DFT results

Within BEEF-vdW, Ir substituting for Co in Heusler NbCo2Al [Fm-3m] (1 in 16) is found to have an electronic density of states near the Fermi level (within about 0.4 eV) of 0.426 states/eV per atom, a spin polarization P close to the Fermi level of 30.57 %, a total magnetic moment per cell of 15.98 Bohr magnetons and a maximum site-projected spin moment of 1.127 Bohr magnetons.
Within r2SCAN+D3(BJ), monoclinic Pd-Cu compound Pd5Cu7 [C2/m] is found to have an electronic density of states near the Fermi level (within about 0.4 eV) of 0.439 states/eV per atom.
Within PBEsol, SnPt7Al4 [Cm] (close pair) is found to have an electronic density of states near the Fermi level (within about 0.4 eV) of 0.323 states/eV per atom and a pair interaction energy (negative = attractive) of 0.891 eV.
Sb substituting for Ta in TaPd2 [Immm] (1 in 9) was studied in AM05, where its electronic density of states near the Fermi level (within about 0.4 eV) equals 0.602 states/eV per atom.
Within r2SCAN+rVV10, Pb at the In position (12-fold site) in tetragonal La-Au-In compound LaAuIn5 [P4/mmm] (1 in 20) is found to have an electronic density of states near the Fermi level (within about 0.4 eV) of 0.422 states/eV per atom.
Within r2SCAN+rVV10, Pd substituting for Cu in Rh2PtCuAl8 [C222] (1 in 4) is found to have an electronic density of states near the Fermi level (within about 0.4 eV) of 0.373 states/eV per atom.
Within r²SCAN, Zn at the Al position (site 2 of 2) in orthorhombic vanadium aluminum germanide (V12Al3Ge) [Pmmm] (1 in 6) is found to have an electronic density of states near the Fermi level (within about 0.4 eV) of 1.278 states/eV per atom.
Within PBEsol, B substituting for C in Sn2Si7C [R3m] (1 in 4) is found to have an electronic density of states near the Fermi level (within about 0.4 eV) of 0.086 states/eV per atom.
Within r²SCAN, Ga substituting for Fe in TiMnFe2Ir2Al2 [P-4m2] (1 in 8) (remark: doubtful) is found to have an electronic density of states near the Fermi level (within about 0.4 eV) of 0.471 states/eV per atom, a spin polarization P close to the Fermi level of 30.27 %, a total magnetic moment per cell of 14.21 Bohr magnetons and a maximum site-projected spin moment of 3.444 Bohr magnetons.
Within r2SCAN+D4+SOC, a neutral Ga interstitial in rhombohedral Ga5N4P [R3m] (30-atom cell) is found to have an electronic density of states near the Fermi level (within about 0.4 eV) of 0.100 states/eV per atom.
Within PBEsol, a neutral Pd-on-Zn antisite defect in tetragonal Nb-Pd-Zn compound NbPd5Zn [P4/mmm] (28-atom cell) is found to have an electronic density of states near the Fermi level (within about 0.4 eV) of 0.517 states/eV per atom.
pyrochlore V2Y2O7 was studied in r²SCAN, where its electronic density of states near the Fermi level (within about 0.4 eV) equals 0.229 states/eV per atom, its spin polarization P close to the Fermi level equals 99.96 % and its maximum site-projected spin moment equals 0.898 Bohr magnetons.
Within r2SCAN+SOC, a neutral Ta-on-Al antisite in YTaAl [P4/nmm] (24-atom cell) is found to have an electronic density of states near the Fermi level (within about 0.4 eV) of 0.863 states/eV per atom.
P at the S position in tetragonal uranium oxysulfide [P4/nmm] (1 in 8) was studied in optPBE-vdW (remark: doubtful), where its electronic density of states near the Fermi level (within about 0.4 eV) equals 1.693 states/eV per atom and its spin polarization P close to the Fermi level equals 89.73 %.
Within PBEsol, Ag substituting for Si (site 1 of 3) in Fe11Si5 [Pm-3m] (1 in 10) is found to have an electronic density of states near the Fermi level (within about 0.4 eV) of 0.877 states/eV per atom, a spin polarization P close to the Fermi level of 18.39 % and a maximum site-projected spin moment of 2.521 Bohr magnetons.
Mg at the Mn position in L12 Ni3Mn [Pm-3m] (11.1% Mg) was studied in r²SCAN, where its electronic density of states near the Fermi level (within about 0.4 eV) equals 0.654 states/eV per atom, its spin polarization P close to the Fermi level equals -31.61 %, its total magnetic moment per cell equals 45.39 Bohr magnetons and its maximum site-projected spin moment equals 3.611 Bohr magnetons.
A neutral Cu vacancy in hexagonal Ba-Ir-Cu-Zn compound Ba4IrCuZn2 [P-6m2] (32-atom cell) was studied in r2SCAN+SOC, where its electronic density of states near the Fermi level (within about 0.4 eV) equals 0.800 states/eV per atom.
Within SCAN, hexagonal Nb2PN [P63/mmc] is found to have an electronic density of states near the Fermi level (within about 0.4 eV) of 0.531 states/eV per atom.
Within r²SCAN, a neutral Au-on-Cu antisite defect (4-fold site) in tetragonal barium gold copper arsenide (Ba2AuCu3As4) [P-4m2] (40-atom cell) is found to have an electronic density of states near the Fermi level (within about 0.4 eV) of 0.368 states/eV per atom.
Within r2SCAN+rVV10, monoclinic La-Au-Zn compound LaAu7Zn5 [C2] is found to have an electronic density of states near the Fermi level (within about 0.4 eV) of 0.334 states/eV per atom.
Within OFR2, a neutral P vacancy (next to 3 Cu) in hexagonal calcium gold copper phosphide (Ca2AuCuP2) [P-6m2] (24-atom cell) is found to have an electronic density of states near the Fermi level (within about 0.4 eV) of 0.300 states/eV per atom.
Within WC, P substituting for As (site 1 of 2) in In5N2As3 [Imm2] (1 in 9) is found to have an electronic density of states near the Fermi level (within about 0.4 eV) of 0.061 states/eV per atom.
Within PBEsol, Hf at the Al position in B8 aluminum arsenide (1 in 18) (remark: doubtful) is found to have an electronic density of states near the Fermi level (within about 0.4 eV) of 0.181 states/eV per atom.
Within r²SCAN, Cd at the Mg position in cubic Sc6Mg2CO [Fm-3m] (1 in 6) is found to have an electronic density of states near the Fermi level (within about 0.4 eV) of 0.761 states/eV per atom.
Nb substituting for Mo in Ti3MoRuCo [P4mm] (1 in 4) was studied in r²SCAN, where its electronic density of states near the Fermi level (within about 0.4 eV) equals 0.772 states/eV per atom.
Cd at the Mg position (site 1 of 3) in orthorhombic Mg-Zr-Ga compound Mg3Zr2Ga3 [Pmmm] (1 in 12) was studied in r2SCAN-L, where its electronic density of states near the Fermi level (within about 0.4 eV) equals 0.343 states/eV per atom.
Within MS-B86bl, Ta2NbWC3 [R3m] is found to have an electronic density of states near the Fermi level (within about 0.4 eV) of 0.365 states/eV per atom.
Within PBEsol, monoclinic Sc8As3Se4 [C2/m] is found to have an electronic density of states near the Fermi level (within about 0.4 eV) of 0.459 states/eV per atom.
A neutral P-on-Si antisite defect in orthorhombic Nb5Si2P [Fmmm] (32-atom cell) was studied in WC, where its electronic density of states near the Fermi level (within about 0.4 eV) equals 0.545 states/eV per atom.
Within r2SCAN+SOC, the (110) surface of PtGe2 [Pnnm] (12.7 Å film) is found to have an electronic density of states near the Fermi level (within about 0.4 eV) of 0.322 states/eV per atom.
A neutral H interstitial in tetragonal zirconium niobium silicide (Zr2NbSi2) [P4/mbm] (30-atom cell) was studied in PBEsol, where its electronic density of states near the Fermi level (within about 0.4 eV) equals 0.426 states/eV per atom.
triclinic IrLi2Br4Cl2 [P-1] was studied in r2SCAN+D3(BJ), where its electronic density of states near the Fermi level (within about 0.4 eV) equals 0.640 states/eV per atom and its energy of mixing ΔE_mix (reference states: Li2IrCl6 and Li2IrBr6, both in space group R-3) equals 0.908 meV per atom.